First-principles data

## InGa3Al2P6 (indium gallium aluminum phosphide) [Pmm2, no. 25]
LDA results
volume per atom: 20.6 Å^3/atom